1. GaSe, 2D form, biaxial strain ε$_∥$ = +0.75%: PBEsol+D3 ionization potential 5.8 eV
2. ordered MnSe$_{0.5}$Te$_{0.5}$ (space group P$\bar{6}$m2): LDA (VWN) magnetic moment 0.0 μB/atom